Crystal; Symmetry; System; Theory; Remark; Result
InAs; -; Pd on the In site, best-case growth conditions for incorporation, μ_Pd = -0.66 eV and μ_In = -0.51 eV with the elemental standard states as zero; r²SCAN+rVV10 with HSE06 band edges; not checked against measurements; defect formation energy ΔHD,q (q = -2, EF = EV) 3.72 eV
triclinic ordered GeSe₀.₇₅S₀.₂₅; P1̄; La on the Ge site, an ordered alloy, on the 2i site with 1 S + 2 Se neighbours at a mean 2.53 Å, in the growth that favours it most, with chemical potentials relative to the elements of -5.67 eV for La and 0 eV for Ge; r²SCAN+rVV10 with HSE06 band edges + a hydrogenic model with r²SCAN's band mass; "not converged with the cell's size; not checked against measurements"; defect formation energy ΔHD,q (q = 0, EF = EV) 2.01 eV
B-Ta₂O₅; -; Pt interstitial, atoms exchanged with reservoirs of the pure elements; HSE; "not converged with the cell's size; a lower state may be missing; an unsure finite-size correction; a hybrid suits this metal reservoir poorly; not checked against measurements"; defect formation energy ΔHD,q (q = +6, EF = EV) -8.15 eV
alpha-quartz SiO2; P3221; Ge on Si's site, in the growth that favours it most, with chemical potentials relative to the elements of -3.25 eV for Ge and -6.86 eV for Si; r²SCAN with HSE06 band edges; not checked against measurements; "defect formation energy ΔHD,q (q = 0, EF = EV) 0.31 eV; defect formation energy ΔHD,q (q = -1, EF = EV) 7.25 eV; E_form (EF at midgap) 0.31 eV"
2H-WS2; P63/mmc; Be on W's site, in the growth that favours it most, with chemical potentials relative to the elements of -2.47 eV for Be and -2.74 eV for W; r²SCAN+rVV10 with HSE06 band edges; "a lower state may be missing; not checked against measurements"; "defect formation energy ΔHD,q (q = -1, EF = EV) 4.67 eV; defect formation energy ΔHD,q (q = -2, EF = EV) 5.73 eV; E_form (EF at midgap) 3.88 eV"
sinoite (Si₂ON₂); -; Zn interstitial, optimal growth conditions for doping, Zn at 0 eV on a chemical-potential scale where the pure element is 0; r²SCAN with HSE06 band edges; "a lower state may be missing; not checked against measurements"; "defect formation energy ΔHD,q (q = +1, EF = EV) 0.11 eV; defect formation energy ΔHD,q (q = 0, EF = EV) 3.60 eV; defect formation energy ΔHD,q (q = -1, EF = EV) 9.78 eV; defect formation energy ΔHD,q (q = -2, EF = EV) 15.18 eV; E_form (EF at midgap) 3.42 eV"
α-As₂Te₃; C2/m; Cr on the As site, Wyckoff position 4i, 6-fold coordinated by Te at 2.87 Å on average, chemical potentials chosen to minimize the formation energy, μ_Cr = -1.18 eV and μ_As = 0 eV referenced to the elements; r²SCAN+rVV10 with HSE06 band edges; "the defect may not keep this charge in a larger cell; not checked against measurements"; defect formation energy ΔHD,q (q = -2, EF = EV) 2.49 eV
AlN; -; Co interstitial, optimal growth conditions for doping, Co at 0 eV on a chemical-potential scale where the pure element is 0; r²SCAN with HSE06 band edges; "a lower state may be missing; not checked against measurements"; "defect formation energy ΔHD,q (q = +1, EF = EV) 2.24 eV; defect formation energy ΔHD,q (q = 0, EF = EV) 6.38 eV; defect formation energy ΔHD,q (q = -1, EF = EV) 11.01 eV; defect formation energy ΔHD,q (q = -2, EF = EV) 17.02 eV; E_form (EF at midgap) 5.04 eV"